Calculations on an N dangling bond back-bonded to two Si with H added, near the interface of Si3N4 with the polar faces of GaN (1.8 Å into the amorphous Si3N4 from interface 2, the N face, (000-1), of GaN against Si3N4) with HISS (remark: one site in one model; a lower structure may be missing; not checked against measurements) yield a binding energy (positive if bound) relative to a free H atom (Fermi level at mid-gap of GaN) of 4.61 eV and a binding energy (positive if bound) relative to a free H atom (Fermi level at the CBM of GaN) of 2.58 eV.
With HISS, we obtain for near-interface C_O plus H in an a-Al2O3/a-InGaZn4O7 stack (6.6 Å into the amorphous InGaZn4O7 from interface 1) (remark: one site in one model; includes a wider rearrangement of the stack; not checked against measurements) a binding energy (positive if bound) relative to a free H atom (charge +3 before and after) of 3.63 eV.
With HSE06, we obtain for missing O atom with H added, near the boundary of amorphous ZrO2 on amorphous Al2O3 (0.1 Å into the amorphous Al2O3 from interface 1) (remark: one site in one model; the defect moves or rebonds away from this site; a lower structure may be missing; the passivant doesn't stay bonded at the defect; includes a wider rearrangement of the stack; not checked against measurements) a binding energy (positive if bound) relative to a free H atom (Fermi level at the VBM of amorphous ZrO2) of 5.11 eV and a binding energy (positive if bound) relative to a free H atom (Fermi level at mid-gap of amorphous ZrO2) of 2.57 eV.
Calculations on near-interface N_O plus H in an a-HfO2/a-In3GaZn2O8 stack (6.4 Å into the amorphous In3GaZn2O8 from interface 1) with r²SCAN (remark: one site in one model; includes a wider rearrangement of the stack; the passivant doesn't stay bonded at the defect; its depth differs with its charge; not checked against measurements) yield a binding energy (positive if bound) relative to a free H atom (charge +3 before and after) of 3.98 eV and a binding energy (positive if bound) relative to a free H atom (Fermi level at mid-gap of amorphous In3GaZn2O8) of 3.74 eV.